DFT results

formula	symmetry	case	functional	remark	result
trigonal CsCu3O2	P-3m1	-	HSE06	-	calculated band gap 2.79 eV
trigonal NaSc5Ni4Bi4Te2	P3m1	-	r²SCAN	-	enthalpy of formation -0.87 eV atom⁻¹
Al10Si2P7	I-4m2	-	r²SCAN	-	mean atomic volume 20.4 Å^3/atom
orthorhombic CoRh2O4	Imma	-	r²SCAN+U	-	enthalpy of formation -0.91 eV atom⁻¹
hexagonal ordered Ge0.5Si0.5	P63mc	-	r²SCAN	-	enthalpy of formation 0.02 eV atom⁻¹
Cs2GaSb2	Pnma	(210) surface	r²SCAN+rVV10	-	surface energy per unit area 0.26 J/m2
TlCu3Sc2S5	Cmcm	-	r²SCAN	-	shear modulus 39 GPa; E-modulus 99 GPa
monoclinic Li2CaNb4O8	P2/m	-	r²SCAN	-	mean atomic volume 10.9 Å^3/atom
monoclinic K2MoO2F4	Cm	gap: G0W0	the Bethe-Salpeter equation (on r²SCAN's bands)	-	Bethe-Salpeter binding energy E_b of the first singlet exciton 3.610 eV; energy difference ΔE between the first non-dark singlet state and the lowest singlet state 973 meV; energy of the lowest singlet exciton relative to the lowest triplet 218.4 meV
triclinic Cs5Tl3Ni8Cr12O48	P1	-	r²SCAN+U	-	enthalpy of formation -1.69 eV atom⁻¹
tetragonal LiGa2SbTe2	I-4m2	-	r²SCAN+rVV10	-	enthalpy of formation -0.53 eV atom⁻¹
cubic CsTl3Br4	Pm-3m	-	r²SCAN+rVV10	-	mean atomic volume 38.7 Å^3/atom
rhombohedral Sc2MgTiB4N2	R-3m	-	PBEsol	-	resistivity ρ at 300 K 11.0 μΩ·cm
orthorhombic Ni6GeO8	Cmmm	-	r²SCAN+U+rVV10	-	calculated minimum direct band gap 2.28 eV
tetragonal TaIrPtAu	I-4m2	-	r²SCAN	-	calculated band gap 0.00 eV
trigonal Ba6Gd2Te3O18	P-3	temperature: 300	HSE06	without scattering by spins	HSE06 BTE lattice thermal conductivity κ_L in the best-conducting direction at 300 K 1.12 W/m·K; average lattice thermal conductivity without isotope scattering at 300 K from the Boltzmann transport equation using HSE06 1.03 W/m·K; phonon thermal conductivity along a at 300 K from the BTE with HSE06 force constants 1.12 W/m·K; lattice thermal conductivity along the b axis at 300 K from the Boltzmann transport equation with HSE06 1.12 W/m·K; HSE06 lattice thermal conductivity κ_lat in the c direction at 300 K from the phonon Boltzmann equation 0.84 W/m·K